Calculated properties

HSE06@PBE predicts that the (110) surface of AlN [F-43m] (7.7 Å film) has a conduction band minimum below the vacuum level of 2.75 eV. In experiments on AlN (phase not stated), the electron affinity is 1.9 eV (clean surface, approximate). PBE gives an ultrathin sheet of SnPtSe₃S a conduction band minimum below the vacuum level of 4.69 eV. PBE predicts that the (1 0 0) facet of HgCd₂SeTe₂ [I4̄m2, #119] (9.2 Å thick) has a conduction band minimum below the vacuum level of 4.34 eV. HSE06@PBE predicts that the (1 1 0) facet of chalcopyrite lithium indium telluride (4.6 Å thick) has a conduction band minimum below the vacuum level of 3.64 eV.